(10-10) Cd5MgS5Se surface [P31m], 12.4 Å film | GGA-PBEsol | electron affinity: 4.32 eV
ordered Hf0.5Ti0.5NCl [P2_1/m], atomically thin sheet, 1 layer | rev-vdW-DF2 | electron affinity: 5.43 eV
β-Si3N4 [P63/m], (0001) surface, 4.4 Å film | PW91 | electron affinity: 4.69 eV [observed: Si3N4 (amorphous): electron affinity = 2 eV]
In2GaAl2As5 [Cm], (010) surface, 6.2 Å film | LDA | electron affinity: 4.93 eV
MgLa2TiO6 [R-3], (11-20) surface, 5.6 Å film | GGA-PBEsol | electron affinity: 2.37 eV
ZnPTe3 [C2/m], atomically thin sheet, 2 layers | HSE06 | electron affinity: 4.23 eV
zinc-blende HgSe [F-43m], (110) surface, 19.9 Å film | HSE06+D3(BJ) | electron affinity: 5.28 eV
HfPtS4 [P2/m], atomically thin sheet, 2 layers | PBE+D3(BJ) (remark: doubtful: the cells may differ in a second way, such as a distortion that only some of them made, so their differences needn't come from the stated change) | electron affinity: 5.15 eV
ZrNCl (zirconium nitride chloride) [R-3m], atomically thin sheet, 1 layer | r²SCAN | electron affinity: 4.75 eV
SiSn [Pmma], (001) surface, 12.1 Å film, hydrogen-capped | GGA-PBE | electron affinity: 3.94 eV
CdI2-type hafnium diselenide, atomically thin sheet, 1 layer | LDA | electron affinity: 5.24 eV
(100) YAgTe2 surface [P-42_1m], 17.3 Å film | HSE06 | electron affinity: 4.35 eV
PbSnO2 [P4mm], sheet, 1 layer | rev-vdW-DF2 (remark: doubtful) | electron affinity: 3.40 eV
(100) GeSc2Se2Te2 surface [Imm2], 5.7 Å film | GGA-PBE | electron affinity: 4.11 eV
ordered InSe0.5S0.5 [R3m], atomically thin sheet, 4 layers | HSE06@PBE (remark: doubtful) | electron affinity: 4.31 eV
(110) ordered Hf0.5Zr0.5O2 surface [I4_1/a], 7.1 Å film | GGA-PBE | electron affinity: 2.22 eV